Formula, Symmetry, System, Method, Remark, net spin moment [μB per atom]
Zr4Co3NiSi4, #121, +1.5% biaxial (001) strain at constant perpendicular cell length, r2SCAN, -, 0.2
La2NiO4, I4/mmm, +5.4% shear strain between [100] and [001], r2SCAN, not the ground state, 0.3